Computed values

DFT-PBEsol gives Se at the Br position (next to 2 Ca) in Rb$_2$CaBr$_4$ (C2/m, #12) (substituted fraction x = 1/20) (remark: doubtful: two programs disagree under PBEsol) a largest atomic spin magnetic moment of 0.637 Bohr magnetons.
HISS gives IrCo$_3$Ni$_2$ (P3m1, #156) (remark: doubtful: the run may have ended in a false, metastable or unconverged electronic or spin state) a largest atomic spin magnetic moment of 2.217 Bohr magnetons.